Calculated properties

| Formula | Symmetry | Case | Method | Remark | Result |
|---|---|---|---|---|---|
| La$_{2}$NF (0001) | R$\bar{3}$m | - | RPBE | - | adsorption energy of N by RPBE -1.29 eV |
| KTlHg2S4 | I222 | - | r²SCAN+rVV10 | - | density 5.91 g/cm³; energy above competing phases 10 meV/atom; cohesive energy 2.64 eV/atom |
| Sm$_{2}$Ni$_{2}$Si$_{2}$I | P$\bar{4}$m2 | - | r²SCAN | 4f moments left out | net moment 0.0 μB per atom |
| Y$_{3}$SiN$_{4}$H | I4/mcm | - | r²SCAN | - | energy of formation -1.6 eV per atom |
| Hf5NbSi10As2 | P21/m | - | r²SCAN | - | shear modulus 98 GPa; Young's modulus 239 GPa |
| Al2SiO2N2 | P4122 | - | r²SCAN | - | bulk modulus 254 GPa |
| Sc$_{2}$Zr$_{3}$S$_{9}$ | R$\bar{3}$m | neutral sulfur vacancy, S-rich regime | r²SCAN+rVV10 | - | defect formation energy 3.7 eV |
| Rb$_{2}$BaAu$_{4}$ (112) | I$\bar{4}$2d | - | r²SCAN | - | surface energy 0.3 J/m² |